Computed values

compound; space group; theory; remark; formation energy per atom [eV per atom]
Ba2Au3Ge; Pmm2, #25; GGA-PBEsol; -; -0.65
Ti3Nb3Au2; R32, #155; WC; doubtful: it includes the strain energy of another functional's geometry; -0.30
In2SSeTe; P2_1/m, #11; HSE06+D3(BJ); doubtful: it includes the strain energy of another functional's geometry; -0.54
SrCu4Ag; R3m, #160; r²SCAN+SOC; -; 0.06